First-principles data

At the r²SCAN level, the (111) surface of VCrB8 (Pmmm) (no spin) shows a work function Φ of 4.39 eV.

At the r2SCAN+rVV10 level, Ba2InAs2F (P42/mcm) shows an enthalpy of formation of -1.84 eV atom⁻¹.

At the r²SCAN level, trigonal NbV7S14(12-32) (P-3) shows a surface formation energy of 0.42 J m-2.

At the r²SCAN level, hexagonal CaNi5(0001) (P6/mmm) shows a DFT-r2SCAN adsorption energy of atomic hydrogen of -0.93 eV, a DFT-r2SCAN adsorption energy of atomic sulfur of -2.73 eV and an E_ads(H) − E_ads(S) (r2SCAN) of 1.80 eV.